CsIrPtSiAs (space group C2221) by r2SCAN meta-GGA → formation energy from the elements -0.55 eV atom⁻¹
NaTa2Sb (space group P4/nmm, tetragonal) by r2SCAN+rVV10 → volume per atom 22.8 Å^3/atom
Mn7(As3O6)2(OH)8 (space group R-3, rhombohedral) by r2SCAN+U+rVV10 → density 3.54 g cm⁻³, energy relative to competing phases 1 meV per atom
Th3Ni (space group Cmcm), no spin by r2SCAN meta-GGA → shear modulus μ 34.3 GPa, elastic modulus 88.2 GPa